Simulation summary

a C DB (C3≡C•, central C on a top-layer Si site) near the SiO2/4H-SiC interface (polar faces, model 4) (0.9 Å into the 4H-SiC from interface 1, the Si face, (0001), of 4H-SiC against SiO2, total charge +1, reaction: C-H + H in a bond of the channel → bare C + H2) was studied in r2SCAN meta-GGA (remark: one path at one site in one model; the bonds that change differ from those named; the same calculation in HSE06 missed its lab check), where its activation energy of the reverse reaction equals 1.00 eV.

regular network In-O bond near the interface of a-InGaZnO4 with an a-Al2O3 overlayer (2.0 Å into the amorphous InGaZnO4 from interface 1, total charge 0, reaction: In-O + NH3 → In-NH2 + H-O) was studied in HISS (remark: one path at one site in one model; the bonds that change differ from those named; an end point may not be fully relaxed; more than one step, with one saddle converged; the path dips below its end; not checked against measurements), where its activation energy of the reverse reaction equals 0.52 eV.

The etch step *Hf + *OH + HBr(g) → *Hf-Br + H2O(g) (HBr turning OH into H2O; once the site has reacted with 1 HBr) on clean (001) facet of m-HfO2 (periodic surface cell, 1.06 nm² in area) was studied in rev-vdW-DF2//r²SCAN+rVV10 (remark: not checked against measurements; a higher saddle may lie on the way; a lower path may exist; the reference surface relaxed to a lower form; the saddle covers only a later part of the step; the saddle covers only part of the step; the surface is metastable, as it has a lower form), where its backward barrier from the adsorbed product state equals 0.32 eV.

Within rev-vdW-DF2//r²SCAN+rVV10, the etch step (*Si)3SiF + H(g) → (*Si)2SiHF + *Si• (H• breaking the Si-Si back bond) on Si(111) with one F on each top Si atom (periodic surface cell, 1.15 nm² in area) (remark: r2SCAN+rVV10 missed its lab check on barriers; its electronic state is in doubt; semilocal DFT tends to lower or remove radicals' barriers; the saddle may be that of another motion) is found to have an Ea,rev of 1.07 eV.